DFT results

PBEsol run on Hf3Ti3C2N4 (No. 8), neutral Ti monovacancy (next to 3 C and 3 N), 36-atom cell, chemical potentials of the pure elements finished: defect formation enthalpy ΔH_f = 5.32 eV
HSE06@PBE run on CsBrF6 (No. 148) finished: calculated electronic band gap = 5.34 eV
MACE-MPA-0 (machine-learned potential) run on SnGeSi4O12 (No. 5) finished: bulk elastic modulus = 105 GPa
LDA run on ScCu2AlO4 (No. 164), (11-20) surface, t_film = 7.5 Å finished: IP = 4.53 eV
PET-OMat-S (machine-learned potential) run on Si13C3 (Pm), neutral Si vacancy (site 4 of 13), 32-atom cell, Si-rich finished: defect formation enthalpy ΔH_f = 1.45 eV
SevenNet-0 (machine-learned potential) run on Ge2BiSbTe5 (No. 8) finished: formation energy from the elements = -0.13 eV/atom
PBEsol run on alpha-cristobalite SiO2 (P43212) finished: unit-cell edge length a = 5.023 Å, unit-cell edge length c = 7.001 Å, ρ = 2.259 g/cc, mean NN distance = 1.616 Å, shortest interatomic distance = 1.616 Å; vs observed: a = 4.96, c = 6.94 Å (α-cristobalite), density 2.3 g/cm³ (low cristobalite, 296 K)
HSE06 run on Ba2ScTaS6 (No. 148), (11-20) surface, t_film = 10.6 Å finished: IP = 6.37 eV